compound & space group & case & functional & remark & result \\
\hline
bare bixbyite Y2O3(111) & - & reaction Y* + 3 HCl(g) + 2 N2H4(g) → Y vacancy holding 3 H + YCl3(N2H4)2(g) at a top Y atom (originally bonded to 5 O), 1.94 nm² cell & rev-vdW-DF2//r2SCAN+rVV10 & not checked against measurements & overall reaction energy per atom removed -2.85 eV \\
surface reaction RuCl4* → RuCl3* + Cl* on the (110) face of CsCl-type RuSi with mixed Ru–Si termination and 4.1 preadsorbed N(CH3)2 per nm² & - & 0.97 nm² cell & harmonic transition-state theory on optB88-vdW//rev-vdW-DF2 & the same calculation in rev-vdW-DF2 missed its lab check on clean surfaces' barriers; the saddle has no imaginary mode on a rigid slab; the surface itself rearranges; the layer rearranges into a higher form than its reference, and a lower one may exist; any barrier to entering the layer is left out; may be too fast, as any rise to the separated fragments isn't counted & log10 of the reaction probability per collision from the gas (300 °C, if the layer doesn't block it) 0.0 \\
bare CoSi2(111), ending in a Si-Co-Si trilayer & - & ordered monolayer of the thiol C4H10S (R-SH → RS* + ½ H2, R = butyl), 5.47 molecules per nm², 2 per cell & optB88-vdW on rev-vdW-DF2 geometries & this kind of calculation missed its lab check; such changes were mostly too negative; noisy by about 0.05 eV & change in work function on coating -2.28 eV \\
subsurface N_i at the Si/Ti-terminated C54-TiSi2(131) surface & - & axes a < b < c, the most weakly bound atom of an adsorbed layer of 5.4 N atoms/nm² (4 per cell), with the others left on the surface, most stable site 2.15 to 4.3 Å deep & rev-vdW-DF2 & - & largest displacement of a host atom (in the cell, from all its N atoms together) 0.44 Å; strain energy of the host lattice (in the cell, from all its N atoms together) 1.79 eV \\
SnO2 glass & - & reaction Sn-O + HBr → Sn-Br + H-O of one molecule with one Sn-O bond, at one 2.06 Å bond picked as typical, with the attacked Sn bonded to 5 O, and the leaving O to 3 Sn at angles of 119° and 131° to the bond & r2SCAN+rVV10 & a learned potential made the glass & calculated gap of the cell at Γ (before the molecule comes) 1.21 eV \\
ZrSiO4 & I41/amd & P on Si's site next to a vacancy of O, charge 0, spin 1/2, about Cs symmetry, nucleus: Zr with 7 O at 2.12 to 2.28 Å, 3.67 Å from the atom with the most spin & PBEsol on HSE06 geometries & not checked against measurements & quadrupole coupling eQVzz/h of ⁹¹Zr -44.3 MHz \\
metal-ferroelectric-metal stack of (001)-oriented P4mm PbZr0.5Ti0.5O3 and Pd(001) electrodes at zero bias & - & 16 cation planes thick, ending in (Zr,Ti)O2 below and PbO above, ordered alloy, fcc Pd strained to fit the film, single domain, polarized away from the top interface & TASK on r2SCAN+rVV10 geometries & the same calculation in HSE06 missed its lab check; an interface reacted & electron barrier (interface that the polarization points away from) 2.03 eV; electron barrier (interface that the polarization points toward) 0.70 eV; hole barrier (interface that the polarization points away from) 1.38 eV; hole barrier (interface that the polarization points toward) 2.72 eV \\
extra Ge atom in porous OSG (SiCOH) with CH3:Si = 2:3 & - & charge 0, mean over cells' lowest sites & r²SCAN & the glass is a bond-switching model & Bader charge of Ge 1.25 e; net spin moment 0.0 μB \\
low-cristobalite SiO2(101) (single-silanol coverage: 4.9 nm⁻²) & - & band of the skeletal bend at C bonded to O and Ru (mixed with the skeletal bend at Ru bonded to two C and three O; the higher in wavenumber of 2 such; 2 modes per cell) at the reacting site after the step O-Ru(C5H5)(CO)2* + H2O → O-Ru(OH)(CO)2* + CpH (earlier: RuCpEt(CO)2 binds at O-H and loses Et as C2H6), 1.6 nm² cell & r2SCAN+rVV10 & such values missed their lab check in r2SCAN+rVV10; the product may have lower forms & harmonic wavenumber of the band's lowest mode 527 cm-1; harmonic wavenumber of the band's highest mode 556 cm-1 \\
freestanding (100)-oriented ZrO2 thin film 6 cation layers thick, cut from the ferroelectric orthorhombic Pca2_1 phase & - & polar axis c, with 2 HF taken up on each face per 26 Å² cell & r2SCAN+rVV10 & not checked against measurements; the bare film is only metastable & energy change from the bare film (per HF taken up, negative if favorable) -2.078 eV \\
amorphous In-Ga oxide (In:Ga = 1:2) & - & Ga atom (neighbours O at 1.89, 1.89, 1.91, 2.00 and 2.07 Å; nearest metal Ga at 3.08 Å; 2.56 Å from the defect) at interstitial H (charge +1; as a hydroxyl; nearest metals Ga at 2.3 Å, Ga at 2.5 Å, Ga at 2.6 Å, In at 2.8 Å and In at 2.9 Å) & r²SCAN & not checked against measurements; a learned potential made the glass; without the cell's charged background, about 0.2 eV higher per unit of positive charge; with the core hole its sign may differ & initial-state Ga 1s binding-energy shift (relative to its element's mean in the defect-free film) 0.20 eV; initial-state Ga 1s binding-energy shift (relative to the same atom without the defect) 0.51 eV \\
HfC (hafnium carbide) & Fm-3m, no. 225 & rhodium interstitial migration & r²SCAN & - & Bader charge of Rh (in the lowest state) -1.11 e; magnetic moment of Rh (in the lowest state) 0 μB; relaxation volume (in the lowest state) 20.7 Å³; shortest Rh-C distance (in the lowest state) 2.08 Å; shortest Rh-Hf distance (in the lowest state) 2.50 Å \\
HfB2 (hafnium diboride) & P6/mmm, no. 191 & titanium interstitial (Ti_i) & r²SCAN & not checked against measurements; may not be converged with the cell's size; it pushes an atom of B off its site & solution energy (against bulk Ti) 12.42 eV \\
surface reaction Al(CH3)Cl* → Al(CH3)* + Cl* over θ-CuAl2(101) (Al/Cu termination) & - & - & harmonic transition-state theory on optB88-vdW//rev-vdW-DF2 & the same calculation in rev-vdW-DF2 missed its lab check on barriers & log10 of the forward rate constant in s⁻¹ (200 °C) 8.4; log10 of the forward rate constant in s⁻¹ (300 °C) 9.1; log10 of the forward rate constant in s⁻¹ (400 °C) 9.5; log10 of the backward rate constant in s⁻¹ (300 °C, per site at unit coverages) 9.6 \\
elementary step CH3CH2I* → CH2CH2I* + H* on I-covered Rh(111) with 5.0 preadsorbed I atoms per nm² & - & 1.01 nm² cell & harmonic transition-state theory on RPBE//rev-vdW-DF2 & - & log10 of the reaction probability per collision from the gas (300 °C, if the layer doesn't block it) -23.4 \\
pre-reactive complex for the protonolysis reaction AlH(CH3)(NH2) + NH3 → AlH(NH2)2 + CH4 in the gas phase & - & singlet & ωB97X-D3(BJ) & - & H-C distance (bond that the reaction forms) 3.21 Å; H-C Mayer bond order (bond that the reaction forms) 0.00 \\